Calculated properties

* Ge5Si11 in Cm, (001) face, terminated by a half layer of Ge over Si, Si, Ge, Si, Si, Si, Si, Si and Si, from the bulk band edges: HSE06 E_vac − E_CBM 3.96 eV
* Ba2InLaTe5 in Cmc21, (100) face, terminated by Ba2InLaTe5 over Ba2InLaTe5, from the bulk band edges: r2SCAN+rVV10 E_vac − E_CBM 3.81 eV